| Compound | System | Functional | Remark | Result |
|---|---|---|---|---|
| amorphous HfO<sub>2</sub> with 6.7×10¹⁴ OH/cm² | reaction MoO2Cl2 → MoO2Cl* + Cl* at a full inhibitor layer of aniline (bound by aniline + OH* → C6H6N* + H2O; 4.2 per nm²), 1.19 nm² cell | HSE06-D3(BJ)//r2SCAN+rVV10 | not checked against measurements; an unconfirmed saddle; one patch of a glass that a learned potential made | ΔE<sub>TS</sub> (vs. separated reactants) 0.74 eV; ΔE‡ (from the adsorbed state) 1.32 eV; E<sub>TS</sub>(inhibited) − E<sub>TS</sub>(uninhibited), each at its best site 2.58 eV |
| amorphous SiO<sub>2</sub> with 4.1×10¹⁴ OH/cm² | reaction O-H* + HfI4 → O-HfI3* + HI at a full inhibitor layer of (dimethylamino)trimethylsilane (bound by SiMe3(NMe2) + H* → SiC3H9* + C2H7N; 2.8 per nm²), 1.45 nm² cell | ωB97M-V//r2SCAN+rVV10 | not checked against measurements; an unconfirmed saddle; one patch of a glass that a learned potential made; the slab has a lower form | ΔE<sub>TS</sub> (vs. separated reactants) 1.30 eV; ΔE‡ (from the adsorbed state) 1.86 eV; E<sub>TS</sub>(inhibited) − E<sub>TS</sub>(uninhibited), each at its best site 2.13 eV |
| organosilicate glass (SiCOH) with 25% of its bridges as Si-CH<sub>2</sub>-Si (Si<sub>32</sub>C<sub>16</sub>O<sub>48</sub>H<sub>32</sub> model) | reaction Si-C + HCl → Si-Cl + H-C of one molecule with one Si-C bond, lowest found in a search over such bonds | PBE0-D3(BJ) on r2SCAN+rVV10 geometries | barely checked against measurements; the glass is a bond-switching model; probably about 0.2 eV too low, to judge by coupled cluster on molecules | ΔE‡ (relative to the separated gas molecule and glass) 1.15 eV |
| hydrogenated silicon nitride glass (SiN:H, H atomic fraction 20%) represented by Si<sub>44</sub>N<sub>62</sub>H<sub>26</sub> | reaction Si-N + CH3OH → Si-OCH3 + H-N of one molecule with one Si-N bond, at one 1.76 Å bond picked as typical, with the attacked Si bonded to 4 N, and the leaving N to 1 H and 2 Si at angles of 103° and 121° to the bond | r2SCAN on r2SCAN+rVV10 geometries | barely checked against measurements; the glass is a bond-switching model; probably about 0.2 eV too low, to judge by coupled cluster on molecules; the attacked bond doesn't fully break | ΔE‡ (relative to the separated gas molecule and glass) 3.03 eV |
| hydroxylated m-ZrO<sub>2</sub>(-111), bridging OH coverage 4.5 nm⁻² | reaction O-H* + Ru(EtCp)2 → O-Ru(EtCp)* + EtCpH (Ru(EtCp)2 = bis(ethylcyclopentadienyl)ruthenium) at a full inhibitor layer of aniline (bound by aniline + OH* → C6H6N* + H2O; 2.3 per nm²), 1.33 nm² cell | rev-vdW-DF2//r2SCAN+rVV10 | not checked against measurements; from a constrained structure, not a true saddle | ΔE<sub>TS</sub> (vs. separated reactants) 1.09 eV; ΔE‡ (from the adsorbed state) 1.95 eV; E<sub>TS</sub>(inhibited) − E<sub>TS</sub>(uninhibited), each at its best site 0.20 eV |
| amorphous Al<sub>2</sub>O<sub>3</sub> with 7.2×10¹⁴ OH/cm² | reaction [C4H10N]* + MoO2Cl2 → Cl* + [C4H10N]MoO2Cl at a full inhibitor layer of butylamine (bound by BuNH2 + OH* → C4H10N* + H2O; 3.6 per nm²), 1.11 nm² cell | HSE06-D3(BJ)//r2SCAN+rVV10 | not checked against measurements; from a constrained structure, not a true saddle; one patch of a glass that a learned potential made; the slab has a lower form | ΔE<sub>TS</sub> (vs. separated reactants) 0.43 eV; ΔE‡ (from the adsorbed state) 1.55 eV |
| bare TiN(100) | reaction Zr(NMe2)4 → C8H23N4Zr* + H* (by C-H scission, on the surface's metal atoms; Zr(NMe2)4 = tetrakis(dimethylamido)zirconium) at a full inhibitor layer of butanethiol (bound by BuSH → C4H9S* + ½ H2; 5.6 per nm²), 1.78 nm² cell | r2SCAN+rVV10 | not checked against measurements; from a constrained structure, not a true saddle; the inhibitors move aside, over an unknown barrier; the reference layer relaxed to a lower form | ΔE<sub>TS</sub> (vs. separated reactants) 4.21 eV; ΔE‡ (from the adsorbed state) 4.77 eV; E<sub>TS</sub>(inhibited) − E<sub>TS</sub>(uninhibited), each at its best site 6.50 eV |
| bare Mo(110) | reaction MoO2Cl2 → MoO2Cl* + Cl* at a full inhibitor layer of 3-hexyne (bound by hexyne → C6H9* + ½ H2; 3.3 per nm²), less one molecule per cell,, 1.54 nm² cell | optB88-vdW//r2SCAN+rVV10 | not checked against measurements; an unconfirmed saddle | ΔE<sub>TS</sub> (vs. separated reactants) -3.60 eV; ΔE‡ (from the adsorbed state) 0.49 eV |
| a-Si<sub>3</sub>N<sub>4</sub> with an areal density of 4.3 per nm² for NH<sub>2</sub> and 4.3 per nm² for NH | reaction Ru(dmbd)(CO)3 → Ru(dmbd)(CO)2* + CO (Ru(dmbd)(CO)3 = tricarbonyl(2,3-dimethylbutadiene)ruthenium) at a full inhibitor layer of acetic acid (bound by AcOH + NH2* → C2H3O2* + NH3; 4.3 per nm²), 1.16 nm² cell | rev-vdW-DF2//r2SCAN+rVV10 | not checked against measurements; a spectator ligand has slipped on or left its metal; its edge-sharing tetrahedra may be unusually reactive; one patch of a glass that a learned potential made; the slab has a lower form | ΔE<sub>TS</sub> (vs. separated reactants) 2.23 eV; ΔE‡ (from the adsorbed state) 2.84 eV; E<sub>TS</sub>(inhibited) − E<sub>TS</sub>(uninhibited), each at its best site 1.19 eV; reaction energy with the products still adsorbed, referenced to the separated reactants 2.06 eV |
| bare W(110) | reaction Ru(tmm)(CO)3 → Ru(tmm)(CO)2* + CO* (Ru(tmm)(CO)3 = tricarbonyl(trimethylenemethane)ruthenium) at a full inhibitor layer of 3-hexyne (bound by hexyne → C6H9* + ½ H2; 3.4 per nm²), 1.48 nm² cell | optB88-vdW//r2SCAN+rVV10 | not checked against measurements; a higher saddle may lie on the way | ΔE<sub>TS</sub> (vs. separated reactants) 2.21 eV; ΔE‡ (from the adsorbed state) 2.81 eV; E<sub>TS</sub>(inhibited) − E<sub>TS</sub>(uninhibited), each at its best site 6.76 eV |
| bare Cu(111) surface | reaction HfCp(NMe2)3 → C11H22HfN3* + H* (by C-H scission; HfCp(NMe2)3 = (cyclopentadienyl)tris(dimethylamido)hafnium) at a full inhibitor layer of butyl(dimethylamino)dimethylsilane (bound by SiMe2(nBu)(NMe2) → SiC8H20N* + ½ H2; 1.3 per nm²), 1.48 nm² cell | optB88-vdW//r2SCAN+rVV10 | not checked against measurements | ΔE<sub>TS</sub> (vs. separated reactants) 0.20 eV; ΔE‡ (from the adsorbed state) 1.35 eV; E<sub>TS</sub>(inhibited) − E<sub>TS</sub>(uninhibited), each at its best site 0.73 eV |
| bare Ru(0001) surface | reaction [C6H17N2Si]* + HfCp(OMe)3 → OMe* + [C6H17N2Si]Hf(C5H5)(OMe)2* (HfCp(OMe)3 = (cyclopentadienyl)trimethoxohafnium) at a full inhibitor layer of bis(dimethylamino)dimethylsilane (bound by SiMe2(NMe2)2 → SiC6H17N2* + ½ H2; 1.9 per nm²), 1.57 nm² cell | rev-vdW-DF2//r2SCAN+rVV10 | not checked against measurements; from a constrained structure, not a true saddle | ΔE<sub>TS</sub> (vs. separated reactants) 2.20 eV; ΔE‡ (from the adsorbed state) 2.81 eV |
| MgAl<sub>2</sub>O<sub>4</sub> (amorphous) | reaction Al-O + H2O → Al-OH + H-O of one molecule with one Al-O bond, at one 1.83 Å bond picked for a low transition state, with the attacked Al bonded to 4 O, and the leaving O to 3 Al at angles of 112° and 131° to the bond | PBE0-D3(BJ) on r2SCAN+rVV10 geometries | barely checked against measurements; a learned potential made the glass; other bonds change too; probably about 0.2 eV too low, to judge by coupled cluster on molecules; the search is unsure in glasses with a metal; includes a lasting rearrangement of the glass | ΔE‡ (relative to the separated gas molecule and glass) -0.07 eV |
| amorphous TiO2 with 4.1 OH per nm² | reaction Ru(tmm)(CO)3 → Ru(tmm)(CO)2* + CO (Ru(tmm)(CO)3 = tricarbonyl(trimethylenemethane)ruthenium) at a full inhibitor layer of acetylacetone (enol) (bound by Hacac + OH* → C5H7O2* + H2O; 2.0 per nm²), less one molecule per cell,, 1.46 nm² cell | rev-vdW-DF2//r2SCAN+rVV10 | not checked against measurements; from a constrained structure, not a true saddle; one patch of a glass that a learned potential made | ΔE<sub>TS</sub> (vs. separated reactants) 1.17 eV; ΔE‡ (from the adsorbed state) 1.79 eV; E<sub>TS</sub>(inhibited) − E<sub>TS</sub>(uninhibited), each at its best site 0.12 eV |
| Cu<sub>2</sub>O(100) with 5.6 bridging OH/nm² (model of native copper oxide) | reaction Ru(tmm)(CO)3 → Ru(tmm)(CO)2* + CO (Ru(tmm)(CO)3 = tricarbonyl(trimethylenemethane)ruthenium) at a full inhibitor layer of acetylacetone (enol) (bound by Hacac + OH* → C5H7O2* + H2O; 2.8 per nm²), 1.43 nm² cell | r2SCAN+rVV10 | not checked against measurements; a higher saddle may lie on the way; from a constrained structure, not a true saddle; the constraint may raise the top | ΔE<sub>TS</sub> (vs. separated reactants) 2.49 eV; ΔE‡ (from the adsorbed state) 2.91 eV; E<sub>TS</sub>(inhibited) − E<sub>TS</sub>(uninhibited), each at its best site 2.03 eV |
| methyl-terminated OSG (SiCOH) with Me/Si ≈ 0.67 (Si<sub>27</sub>C<sub>18</sub>O<sub>45</sub>H<sub>54</sub> cell) | reaction Si-CH3 + HCl → Si-Cl + CH4 of one molecule with one Si-CH3 bond, at one 1.83 Å bond picked for a low transition state, with the attacked Si bonded to 3 O and 1 C, and the leaving C to 3 H and 1 Si at angles of 111°, 111° and 111° to the bond | r2SCAN+rVV10 | barely checked against measurements; the glass is a bond-switching model; probably about 0.2 eV too low, to judge by coupled cluster on molecules | ΔE‡ (relative to the separated gas molecule and glass) 1.37 eV; activation barrier ΔE‡ referenced to the molecule's most stable precursor state at the bond 1.59 eV |
| a-MoO<sub>3</sub> surface (4.1 OH nm⁻²) representing the native oxide of molybdenum | reaction O-H* + Ru(tmm)(CO)3 → O-Ru(CO)3(tmm·H)* (Ru(tmm)(CO)3 = tricarbonyl(trimethylenemethane)ruthenium) at a full inhibitor layer of (dimethylamino)trimethylsilane (bound by SiMe3(NMe2) + H* → SiC3H9* + C2H7N; 2.7 per nm²), less one molecule per cell,, 1.46 nm² cell | rev-vdW-DF2//r2SCAN+rVV10 | not checked against measurements; from a constrained structure, not a true saddle; one patch of a glass that a learned potential made | ΔE<sub>TS</sub> (vs. separated reactants) 0.04 eV; E<sub>TS</sub>(inhibited) − E<sub>TS</sub>(uninhibited), each at its best site -0.14 eV |
| Si<sub>28</sub>B<sub>6</sub>P<sub>4</sub>O<sub>75</sub> glass (a borophosphosilicate with Si, B and P in the atomic proportions 14:3:2) | reaction Si-O + H2 → Si-H + H-O of one molecule with one Si-O bond, at one 1.62 Å bond picked as typical, with the attacked Si bonded to 4 O, and the leaving O to 2 Si at an angle of 136° to the bond | r2SCAN+rVV10 | barely checked against measurements; the glass is a bond-switching model; probably about 0.2 eV too low, to judge by coupled cluster on molecules | ΔE‡ (relative to the separated gas molecule and glass) 2.53 eV; activation barrier ΔE‡ referenced to the molecule's most stable precursor state at the bond 2.35 eV |
| amorphous Ta<sub>2</sub>O<sub>5</sub> with 4.7×10¹⁴ OH/cm² | reaction O-H* + Ru(tmm)(CO)3 → O-Ru(CO)3(tmm·H)* (Ru(tmm)(CO)3 = tricarbonyl(trimethylenemethane)ruthenium) at a full inhibitor layer of (dimethylamino)trimethylsilane (bound by SiMe3(NMe2) + H* → SiC3H9* + C2H7N; 3.9 per nm²), less one molecule per cell,, 1.27 nm² cell | optB88-vdW//r2SCAN+rVV10 | not checked against measurements; one patch of a glass that a learned potential made; the slab has a lower form | ΔE<sub>TS</sub> (vs. separated reactants) 1.21 eV; ΔE‡ (from the adsorbed state) 1.87 eV; E<sub>TS</sub>(inhibited) − E<sub>TS</sub>(uninhibited), each at its best site 1.15 eV; reaction energy with the products still adsorbed, referenced to the separated reactants 0.31 eV |
| bare C54-TiSi2(001) | reaction HfCp(NMe2)3 → Hf(NMe2)3* + C5H5* (HfCp(NMe2)3 = (cyclopentadienyl)tris(dimethylamido)hafnium), 1.57 nm² cell | rev-vdW-DF2//r2SCAN+rVV10 | r2SCAN+rVV10 missed its lab check on barriers; a higher saddle may lie on the way; the slab has a lower form | ΔE<sub>TS</sub> (vs. separated reactants) -1.69 eV |
| amorphous Si<sub>2</sub>N<sub>2</sub>O functionalized with NH<sub>2</sub> at 1.7/nm², OH at 3.4/nm² and NH at 3.4/nm² | reaction O-H* + Ru(tmm)(CO)3 → O-Ru(CO)3(tmm·H)* (Ru(tmm)(CO)3 = tricarbonyl(trimethylenemethane)ruthenium) at a full inhibitor layer of (dimethylamino)trimethylsilane (bound by SiMe3(NMe2) + H* → SiC3H9* + C2H7N; 2.5 per nm²), 1.18 nm² cell | ωB97M-V//r2SCAN+rVV10 | not checked against measurements; from a constrained structure, not a true saddle; its edge-sharing tetrahedra may be unusually reactive; one patch of a glass that a learned potential made; the slab has a lower form | ΔE<sub>TS</sub> (vs. separated reactants) 3.26 eV; ΔE‡ (from the adsorbed state) 3.82 eV; E<sub>TS</sub>(inhibited) − E<sub>TS</sub>(uninhibited), each at its best site 2.78 eV |
| amorphous InGaZnO<sub>4</sub> with 6.9×10¹⁴ OH/cm² | reaction O-H* + Ru(tmm)(CO)3 → O-Ru(CO)3(tmm·H)* (Ru(tmm)(CO)3 = tricarbonyl(trimethylenemethane)ruthenium) at a full inhibitor layer of butanethiol (bound by BuSH + OH* → C4H9S* + H2O; 5.2 per nm²), less one molecule per cell,, 1.16 nm² cell | rev-vdW-DF2//r2SCAN+rVV10 | not checked against measurements; a higher saddle may lie on the way; from a constrained structure, not a true saddle; one patch of a glass that a learned potential made; the slab has a lower form | ΔE<sub>TS</sub> (vs. separated reactants) 2.69 eV; ΔE‡ (from the adsorbed state) 3.10 eV; E<sub>TS</sub>(inhibited) − E<sub>TS</sub>(uninhibited), each at its best site 2.29 eV |
| Si<sub>28</sub>B<sub>24</sub>N<sub>54</sub>C<sub>8</sub>H<sub>10</sub> model of amorphous SiBCN with 8 at.% hydrogen | reaction B-N + H2 → B-H + H-N of one molecule with one B-N bond, at one 1.4 Å bond picked as typical, with the attacked B bonded to 2 N and 1 C, and the leaving N to 1 H, 1 B and 1 Si at angles of 120° and 123° to the bond | r2SCAN on r2SCAN+rVV10 geometries | barely checked against measurements; the glass is a bond-switching model; this glass's gap and easiest reactions may be those of defects; probably about 0.2 eV too low, to judge by coupled cluster on molecules; the attacked bond doesn't fully break | ΔE‡ (relative to the separated gas molecule and glass) 2.04 eV; activation barrier ΔE‡ referenced to the molecule's most stable precursor state at the bond 2.08 eV |